First-principles data

r2SCAN meta-GGA predicts that MnNi6As in #123 has a net magnetization of 0.87 μB per atom.
GGA-PBEsol predicts that CaCu3Ti4O12 (calcium copper titanium oxide) in #204 has a net magnetization of 0.00 μB per atom.
GGA-PBEsol gives Al4SiO8 in C2/m a net magnetization of 0.00 μB per atom.
vdW-DF-cx predicts that Hf3Se2 in #139 has a net magnetization of 0.00 μB per atom.
r2SCAN meta-GGA predicts that Y6RhAg5 in #65 has a net magnetization of 0.00 μB per atom.
r2SCAN meta-GGA predicts that LaPd8Cu4 in #139 has a net magnetization of 0.00 μB per atom.
r2SCAN meta-GGA gives GaAlTe2 in P-6m2 a net magnetization of 0.00 μB per atom.
r2SCAN+rVV10 gives ZnBeSe2 in #122 a net magnetization of 0.00 μB per atom.
r2SCAN0 predicts that Ca26MgO27 in #225 has a net magnetization of 0.00 μB per atom.
r2SCAN meta-GGA predicts that Lu3P2S in #164 has a net magnetization of 0.00 μB per atom.
r2SCAN meta-GGA gives GaAl2N3 in #36 a net magnetization of 0.00 μB per atom.
r2SCAN+rVV10 predicts that alpha-manganous sulfide has a net magnetization of 0.00 μB per atom.
HSE06 hybrid DFT gives Fe8Ga7BTe8O48 in #143 (remark: the magnetic order is undecided) a net magnetization of 0.00 μB per atom.
r2SCAN meta-GGA gives Y2GeO2 in #139 a net magnetization of 0.00 μB per atom.
r2SCAN meta-GGA predicts that TcAl2 in #70 has a net magnetization of 0.26 μB per atom.
r2SCAN meta-GGA predicts that TbFe6Ga6 in #71 (remark: 4f moments left out) has a net magnetization of 1.01 μB per atom.
r2SCAN+rVV10 gives TmBiPo3 in #160 (remark: 4f moments left out) a net magnetization of 0.00 μB per atom.
r2SCAN+rVV10 gives CaCdO2 in #123 a net magnetization of 0.00 μB per atom.
revTPSS predicts that CaF2-type nickel disilicide has a net magnetization of 0.00 μB per atom.
r2SCAN meta-GGA predicts that LiAgGa in #194 has a net magnetization of 0.00 μB per atom.
GGA-PBEsol gives Y4IrIn in F-43m a net magnetization of 0.00 μB per atom.
r2SCAN+rVV10 gives Sc4ZrN4 in #87 a net magnetization of 0.00 μB per atom.
revTPSS gives B2 YIr in Pm-3m a net magnetization of 0.00 μB per atom.
r2SCAN meta-GGA gives Ca5Ni9P7 in P-6 a net magnetization of 0.00 μB per atom.
r2SCAN meta-GGA gives Co3Pd in #194 a net magnetization of 1.50 μB per atom.
r2SCAN meta-GGA predicts that Cs2Zn3S4 in #72 has a net magnetization of 0.00 μB per atom.
r2SCAN meta-GGA predicts that LaGd3 in #194 has a net magnetization of 6.14 μB per atom.
r2SCAN meta-GGA predicts that Li6Pt2N3 in #38 has a net magnetization of 0.00 μB per atom.
r2SCAN meta-GGA predicts that VAl8 in #139 has a net magnetization of 0.00 μB per atom.
r2SCAN meta-GGA predicts that AgSb2S3Cl in P21/m has a net magnetization of 0.00 μB per atom.
r2SCAN+rVV10 predicts that Ag2GeSe2S in #36 has a net magnetization of 0.00 μB per atom.
optB86b-vdW gives MnI2 in P-3m1 a net magnetization of 0.00 μB per atom.